First-principles data

Boltzmann equation in r2SCAN run on SmAgO2 (space group R-3m) finished: Wigner coherence term as a fraction of the total lattice thermal conductivity at 300 K (r2SCAN, Boltzmann transport) = 1.35 %, κ_ph anisotropy ratio (max/min, 300 K, r2SCAN-BTE) = 1.03, lattice thermal conductivity along the least conductive direction at 300 K (BTE, r2SCAN) = 8.14 W/(m K), mean relative phonon linewidth at 300 K (BTE, r2SCAN) = 2.14 %, average κ_L (r2SCAN, 300 K) = 8.29 W/(m K)
r2SCAN+rVV10 run on monoclinic TlAgCd₂Se₄(001) (space group Cm) finished: surface energy per unit area = 0.45 J/m^2
r2SCAN meta-GGA run on scheelite-type NaTcO₄ finished: largest eigenvalue of κ_lat (r2SCAN, phonon BTE, T = 300 K) = 0.92 W/(m K)
isotropic Eliashberg theory in r2SCAN run on monoclinic Ti₆ON₅ (space group C2/m) finished: superconducting transition temperature from isotropic Eliashberg theory = 17.8 K
r2SCAN+rVV10 run on rhombohedral Lu₂(CN₂)₃ (space group R32) finished: total magnetic moment per atom = 0.00 μB/atom
Boltzmann equation in r2SCAN run on orthorhombic Y₃RuO₇ (space group C222₁) finished: Wigner coherence term as a fraction of the total lattice thermal conductivity at 300 K (r2SCAN, Boltzmann transport) = 32.00 %, mean relative phonon linewidth at 300 K (BTE, r2SCAN) = 6.40 %
DFT (PBEsol) run on Pd2InAl (space group P4/mmm) finished: modulus of rigidity (G) = 47 GPa, modulus of elasticity in tension = 127 GPa
r2SCAN meta-GGA run on monoclinic Ba₆In₂O (space group P2₁/c) finished: E_f = -0.91 eV/atom
r2SCAN meta-GGA run on cubic Sr₂AuSb (space group Fm-3m) finished: density ρ = 6.69 g cm⁻³, cohesive energy = 3.46 eV/atom
r2SCAN+rVV10 run on CuZn3InS5 (space group P1) finished: E_f = -0.83 eV/atom
r2SCAN+rVV10 run on Hg4BeS5 (space group I-4) finished: total magnetic moment per atom = 0.00 μB/atom
HSE06+D3 run on tetragonal B₂AsP (space group I-42d) finished: total magnetic moment per atom = 0.00 μB/atom